Calculated properties

At the DFT (PBEsol) level, a (101)-oriented surface of ZrNi2Ge3 (space group I4/mmm) (7.7 Å thin film) shows a workfunction of 4.77 eV.
At the hybrid DFT (HSE06) level, a (11-20)-oriented surface of Nb2WCN2 (space group P-6m2) (7.3 Å thin film) shows a workfunction of 4.37 eV.
At the DFT (LDA) level, a (010)-oriented surface of Ga3Al2P4Sb (space group Imm2) (5.9 Å thin film) shows a workfunction of 5.03 eV.
At the HISS level, a (010)-oriented surface of Y6Rh5Cu (space group Cmmm) (14.3 Å thin film) shows a workfunction of 3.40 eV.
According to DFT (r2SCAN), a (110)-oriented surface of K2NaZnF6 (space group Fm-3m) (11.7 Å thin film) has a workfunction of 7.82 eV.
According to DFT (PBEsol), a (11-20)-oriented surface of Ca2RhAl (space group R3m) (8.4 Å thin film) has a workfunction of 3.30 eV.
According to HSE12, a (110)-oriented surface of RhCu (space group I4_1/amd) (11.7 Å thin film) has a workfunction of 4.59 eV.
According to DFT (PBEsol), a (11-20)-oriented surface of ZnMoN2 (space group P6_3/mmc) (4.3 Å thin film) has a workfunction of 4.12 eV.
According to mBEEF, a (001)-oriented surface of Hf2Sn (space group I4/mmm) (9.6 Å thin film) has a workfunction of 3.84 eV.
At the MS-PBEl level, a (10-10)-oriented surface of Sc2C (space group P-3m1) (8.5 Å thin film) shows a workfunction of 2.66 eV.
According to r2SCAN+SOC, the (10-10) surface of LaScNi2Sn2 (space group P-3m1) (3.8 Å film) has a workfunction of 4.35 eV.
At the hybrid DFT (HSE06) level, a (100)-oriented surface of BaIr2Sn2 (space group P4/nmm) (6.8 Å thin film) shows a workfunction of 3.49 eV.
According to HISS, a (110)-oriented surface of Sc4NbCo5 (space group P4/mmm) (8.7 Å thin film) (remark: doubtful) has a workfunction of 4.03 eV.
At the DFT (PBEsol) level, a (100)-oriented surface of LaGaAl3 (space group I4mm) (8.5 Å thin film) shows a workfunction of 3.89 eV.
According to DFT (LDA), a (11-20)-oriented surface of IrCu3 (space group R-3m) (6.5 Å thin film) has a workfunction of 4.77 eV.
At the DFT (r2SCAN) level, a (010)-oriented surface of Pd5NiGeSi2 (space group Amm2) (22.5 Å thin film) shows a workfunction of 4.64 eV.
At the HISS level, the (010) surface of Ti2VSi3 (space group Amm2) (7.5 Å film) shows a workfunction of 4.43 eV.
According to HISS, a (100)-oriented surface of AuSn5Sb4 (space group I4/mmm) (6.4 Å thin film) (remark: doubtful) has a workfunction of 4.61 eV.
At the DFT (r2SCAN) level, the (101) surface of HfCuGe2 (space group P4/nmm) (10.4 Å film) shows a workfunction of 4.92 eV.
According to DFT (r2SCAN), a (010)-oriented surface of La4Bi2AsN2 (space group C2/m) (4.2 Å thin film) has a workfunction of 2.56 eV.
At the WC level, a (110)-cut slab of SrLa2 (roughly 8 Å in thickness, outermost Sr sites occupied by Ba) shows a workfunction of 1.38 eV.
At the hybrid DFT (HSE06) level, a (001)-oriented surface of Ti2Pd5 (space group C2/c) (10.6 Å thin film) shows a workfunction of 3.99 eV.
According to DFT (r2SCAN), a (110)-oriented surface of Ti8Nb (space group I4/mmm) (18.4 Å thin film) has a workfunction of 4.18 eV.
At the vdW-DF2 level, a (100)-oriented surface of BaMg2AgSi (space group I4mm) (4.5 Å thin film) shows a workfunction of 2.83 eV.